Calculated properties

* orthorhombic Na2LaInF8 (sodium lanthanum indium fluoride) in Pmmm: r2SCAN + spin-orbit coupling spin splitting of the valence band 0.00 meV, spin-splitting coefficient α_VB 0.00 eV Å, conduction band spin-splitting energy 0.00 meV, CB spin-splitting coefficient α 0.00 eV Å